{"compound": "ordered Mg0.8Cd0.2O", "space_group": "Immm", "system": "at 2 GPa", "method": "DFT (PBEsol)", "directionally averaged hole effective mass (harmonic mean) [m_0]": 1.748}
{"compound": "PtSnS4", "system": "ultrathin sheet", "method": "SCAN", "directionally averaged hole effective mass (harmonic mean) [m_0]": 0.487}
{"compound": "MoSeTe", "space_group": "P6_3mc", "system": "at 2 GPa", "method": "MS2", "directionally averaged hole effective mass (harmonic mean) [m_0]": 1.041}
{"compound": "ordered W0.25Mo0.75S2", "space_group": "Pmm2", "system": "+3% biaxial strain in the (010) plane, other dimensions held", "method": "GFN1-xTB (tight binding)", "remark": "doubtful: it relaxed to a cell whose proportions differ from the given one's by over 8%", "directionally averaged hole effective mass (harmonic mean) [m_0]": 0.901, "strain energy per atom [meV/atom]": 19.10, "mean biaxial stress (tension positive) [GPa]": 5.481}